- Ta5NbMo6 (Immm), (001) surface, 20.3 Å film: GGA-PBEsol work function 4.69 eV
- TiW<sub>2</sub>Mn, (110) surface slab, approximately 9 Å thick, with Zr on the outermost Ti sites: GGA-PBEsol work function 4.45 eV
- ScGe3 (Cmcm), (001) surface, 7.6 Å film: r²SCAN work function 4.38 eV
- SrPdZnSn<sub>2</sub> (P4/nmm, No. 129), (100) facet, 6.8 Å thick: r²SCAN work function 3.87 eV
- Co<sub>3</sub>PtNi<sub>2</sub>, (001) surface slab, thickness ≈ 10 Å: HISS (remark: doubtful: the run may have ended in a false, metastable or unconverged electronic or spin state) work function 4.36 eV
- Zr<sub>2</sub>C (dizirconium carbide) (R-3m, No. 166), (11-20) facet, 5.0 Å thick: LDA work function 3.43 eV
- Mg<sub>3</sub>Au<sub>2</sub>Zn<sub>4</sub> (C2/m, No. 12), (010) facet, 4.3 Å thick: HSE work function 3.87 eV
- AgCuAl<sub>3</sub> (I4mm, No. 107), (110) facet, 4.0 Å thick: r²SCAN work function 4.34 eV
- LaPd<sub>2</sub>GeSb (P4/nmm, No. 129), (110) facet, 6.7 Å thick: HSE work function 4.07 eV
- MgGaAs (C2, No. 5), (001) facet, 15.0 Å thick: HISS+SOC (remark: doubtful: the cell's symmetry or starting geometry may have kept it from a lower structure) work function 3.34 eV
- MgSc<sub>2</sub>Ir (P4/mmm, No. 123), (110) facet, 4.4 Å thick: TM work function 3.48 eV
- BaPt<sub>3</sub>As (Cmcm, No. 63), (110) facet, 10.9 Å thick: HSE12s work function 3.41 eV
- V2Mo2Al3 (R-3m), (0001) surface, 12.3 Å film: AM05 work function 4.14 eV
- LuPb2 (I4/mmm), (001) surface, 11.0 Å film: r²SCAN work function 4.36 eV
- Co<sub>2</sub>Pt (C2/m, No. 12), (100) facet, 15.4 Å thick: BLYP work function 4.50 eV
- Co<sub>2</sub>PtNi<sub>2</sub>Al<sub>5</sub> (P4/mmm, No. 123), (110) facet, 8.0 Å thick: vdW-DF2 work function 5.05 eV
- YPo (Fm-3m, No. 225), (001) facet, 15.6 Å thick: GGA-PBEsol work function 3.33 eV
- GaSF (P3m1, No. 156), 2D form, number of layers: 4: PBEsol+D3+SOC (remark: doubtful) work function 3.14 eV
- Pt<sub>2</sub>Te (P6<sub>3</sub>/mmc, No. 194), (10-11) facet, 12.6 Å thick: GGA-PBEsol work function 4.99 eV
- Ni<sub>2</sub>CuIn (I-4m2, No. 119), (100) facet, 9.3 Å thick: TASK work function 4.15 eV
- HfTiSi (P4/nmm, No. 129), (001) facet, 14.5 Å thick: HSEsol+SOC work function 3.42 eV
- FeCoNi2 (P-3m1), (11-20) surface, 6.2 Å film: r2SCAN+rVV10 work function 4.32 eV
- Ru<sub>2</sub>Rh (P-3m1, No. 164), (0001) facet, 12.8 Å thick: HSE work function 4.92 eV
- CoNi2 (Immm), (001) surface, 3.7 Å film: HISS (remark: doubtful: the cells may be in different spin or electronic states, so their differences needn't come from the stated change) work function 3.95 eV
- ScPdCuSn (F-43m, No. 216), (110) facet, 9.1 Å thick: GGA-PBEsol work function 4.16 eV
- TiV2C2 (Immm), (010) surface, 4.0 Å film: HISS work function 3.89 eV
- Mg<sub>2</sub>C (dimagnesium carbide) (Fm-3m, No. 225), (110) facet, 3.8 Å thick: PBEsol+D3(BJ) work function 3.66 eV
- ScNi2Ge3 (I4/mmm), (101) surface, 7.7 Å film: HSE work function 4.71 eV
- BaNiSb (P2<sub>1</sub>3, No. 198), (110) facet, 9.7 Å thick: MS0 work function 2.35 eV
- Y<sub>3</sub>Pt<sub>2</sub>Si<sub>3</sub> (Cmcm, No. 63), (010) facet, 10.3 Å thick: r²SCAN work function 3.19 eV
- Hf<sub>2</sub>Mo<sub>3</sub>Si<sub>4</sub> (P2<sub>1</sub>/c, No. 14), (100) facet, 12.5 Å thick: HSE work function 4.58 eV
- MgZrPtAg (F-43m, No. 216), (110) facet, 4.6 Å thick: mBEEF work function 4.15 eV